First-principles data

compound, symmetry, system, method, remark, result
1L WS2 covered by amorphous HfO2, -, mean line of the regular W atoms inside the monolayer WS2 in a stack, HSE06 ΔSCF on HSE06+D3(BJ) geometries, one small model of the interface, "core-level W 4f7/2 binding energy (from the valence band maximum of monolayer WS2, calibrated to one measured line) 31.69 eV"
wurtzite GaN, P63mc, "O on N's site next to a vacancy of Ga, in its lowest form at each charge", DFT-HSE06, the spin is unsure; not checked against measurements, "relaxation volume ΔV_rel of the 0 charge state 2.6 Å3; rate of change of formation energy with (001) in-plane biaxial tensile strain at charge 0 -62 meV/%; minimum ∂E_form/∂ε over orientations, uniaxial tension along [100] with lateral relaxation, charge state 0 -32 meV/%; rate of change of the formation energy with uniaxial-stress tensile strain along [100], q = 0, highest value over orientations 0 meV/%"
CCHCHCC(ads) → CCHCHC(ads) + C(ads) on Ru(0001), -, -, rev-vdW-DF2, not checked against measurements, ΔE_rxn (species adsorbed separately) -0.61 eV
gas-phase ion-pair formation e⁻ + SnH3Me → SnH3⁺ + CH3⁻ + e⁻, -, -, r2SCAN-D4//ωB97X-D3(BJ), not checked against measurements, reaction threshold energy from thermochemistry at 0 K 10.53 eV
"H/Si(100)-(2×1) (1 ML, one H per dimer atom)", -, "N atom (in C10H24MoN3; bonded to 2 C and Mo) of the adsorbed product of the step Si-H* + Mo(NtBu)2(NMe2)2 → Si-Mo(NtBu)2(NMe2)* + HNMe2, 0.85 nm⁻² coverage", PBEsol ΔSCF on r2SCAN+rVV10 geometries, "its lab check passed, but had no case like this; the product may have lower forms", N 1s XPS binding energy referred to the vacuum level of the surface before adsorption and calibrated to a single measured peak 403.37 eV
"hydroxylated monoclinic HfO2(-111), with 2.3 terminal OH and 2.3 bridging OH per nm²", -, "N atom (bonded to 2 H and C, and to Hf of the surface; donating an H bond to O) of intact adsorbed BuNH2, coverage 0.76 per nm²", PBEsol ΔSCF on r2SCAN+rVV10 geometries, "its lab check passed, but had no case like this", N 1s XPS binding energy referred to the vacuum level of the surface before adsorption and calibrated to a single measured peak 404.55 eV
"HfO2:Sn (non-polar orthorhombic, Pbcn) with Sn at 3.12% of cation sites and 3.12% uncompensated vacancies on the O sites", -, "fully relaxed, single Hf31SnO62 SQS", r2SCAN+rVV10, -, mean atomic charge of Sn from Bader analysis 0.51 e; mean atomic charge of Hf from Bader analysis 2.72 e; mean atomic charge of O from Bader analysis -1.37 e
gas-phase reaction Mo(iPr)F5 → MoF5 + iPr, -, -, ωB97M-V//PBE0-D3(BJ), -, bond dissociation enthalpy (BDE) at 298 K 99.4 kJ/mol; ΔG_rxn at 298 K and 1 bar 38 kJ/mol; ΔG_rxn at 500 K and 1 bar -3 kJ/mol; ΔG_rxn at 700 K and 1 bar -43 kJ/mol
"OH-terminated α-cristobalite SiO2(101), 4.9 single SiOH/nm²", -, "reaction O-SiH2I* + NH3 → O-SiH2(NH2)* + HI (co-reactant's ligand exchange; following O-H* + SiH2I2 → O-SiH2I* + HI; the grafted Si is bonded to one O of the surface), slab model with a 1.63 nm² lateral cell", ωB97M-V//r2SCAN+rVV10, not checked against measurements, "energy of adsorption before reaction, with negative values for bound states -0.65 eV; overall reaction energy, from separated reactants to separated products 0.04 eV; E_rxn with the gaseous product still adsorbed, relative to the separated reactants -0.21 eV; energy of desorption of the gaseous product 0.25 eV"
a-InGaZnO4 cooled at a rate of 3 × 10¹² K/s, -, "O atom (bonded to 2 In and 2 Ga; 1.77 Å from the defect) at an O vacancy holding one H (charge +1; as H on metal; the missing O was bonded to 3 Ga; nearest metals Ga at 1.6 Å, Ga at 2.1 Å, Ga at 2.7 Å, Ga at 2.8 Å and In at 3.3 Å)", HSE06 on r2SCAN geometries, such values missed their lab check; a learned potential made the glass; includes a lasting rearrangement of the glass, ¹⁷O quadrupolar coupling constant C_Q 2.92 MHz
WOCl4 adspecies on the Si termination of tetragonal WSi2(112), -, -, rev-vdW-DF2, "this method missed its lab check on binding energies; some starts fell apart, so it may be short-lived", harmonic free energy of adsorption at 10 Pa and 200 °C -0.95 eV; harmonic free energy of adsorption at 10 Pa and 300 °C -0.68 eV; harmonic free energy of adsorption at 10 Pa and 400 °C -0.41 eV
"a stack of α-In2Se3-type Ga2Se3 (fourfold side down), α-In2Se3-type Ga2Se3 (fourfold side up) and α-In2Se3-type Ga2Se3 (fourfold side down) (bottom to top) in AbBcA BaCcB CaAbC stacking", -, "sites lettered from the bottom, anions in capitals", optB86b-vdW, not checked against measurements, atom-averaged electrostatic potential of layer 2 minus that of layer 1 (counting from the bottom) 52.9 mV; atom-averaged electrostatic potential of layer 3 minus that of layer 2 (counting from the bottom) -33.5 mV